Computed values

L21 TiCo₂Al, (110) face, 6.1-Å-thick slab | r2SCAN | calculated electronic band gap: 0.00 eV
Mn₂AgAl₃ in P4/mmm, neutral Al-on-Mn antisite, periodic cell with 24 atoms | HSE12 | DOS within ~0.4 eV of EF: 0.248 states/eV per atom | spin polarization around the Fermi energy: -21.18 % | net μ_spin per cell: 22.87 μ_B | maximum local spin moment: 3.713 μ_B
Rb2As3 in Fmmm, neutral Rb vacancy (8-fold site), 30-atom cell, Rb-rich | PBEsol | formation energy: 1.80 eV
Mg₅Pt₃ in I4/mcm, (101) face, 7.0-Å-thick slab | HISS (remark: doubtful: it includes the strain energy of another functional's geometry) | surface formation energy: 1.13 J m-2
Mn₂FeGa in Fm3̄m, (110) face, 8.2-Å-thick slab | HSE06 (remark: doubtful) | work function: 4.33 eV
MgBrAt in C2/m | rVV10 (remark: doubtful) | harmonic average of the effective mass of holes over crystal directions: 0.657 m0
RaNa₂SiS₄ in I4̄2m | HSE12s | median optical transition energy: 7.754 eV
MnFe₂Co, (11-20) film, approximately 7 Å thick | PBEsol (remark: doubtful) | length of lattice vector a: 4.226 Å | b-axis lattice constant: 7.765 Å | mean NN distance: 2.346 Å | out-of-plane distance between the outermost atoms: 6.113 Å
ZrNiGa in P6̄2m, (101̄0) face, 17.7-Å-thick slab | r2SCAN | surface formation energy: 2.27 J m-2
Zr₃Nb₂N₅ in C2/m, (100) face, 18.4-Å-thick slab | vdW-DF-C09 (remark: doubtful: it includes the strain energy of another functional's geometry) | surface formation energy: 3.05 J m-2
Heusler ErAu₂In, neutral vacant In site, 32 atoms per supercell, pure elements as reference | r2SCAN (remark: doubtful: it includes the strain energy of another functional's geometry) | formation energy: 1.64 eV
zircon-type EuCrO₄, (110) face, 7.7-Å-thick slab | r2SCAN | work function: 4.81 eV